Computed values

compound & symmetry & method & result \\
\hline
AgTa4Te8 & R-3m & r2SCAN+rVV10 & per-atom electron population of the occupied Ag(4d) states 9.9; Ag 4d-band center vs. E$_F$ (occupied states) -4.68 eV; per-atom electron population of the occupied Ta(5d) states 4.1; Ta 5d-band center vs. E$_F$ (occupied states) -2.78 eV; per-atom electron population of the occupied Te(5s) states 1.8; Te 5s-band center vs. E$_F$ (occupied states) -11.86 eV \\
Ca$_5$Y$_3$Se$_8$ & R$\bar{3}$m, rhombohedral & r2SCAN+rVV10 & ΔE$_f$ -2.21 eV per atom \\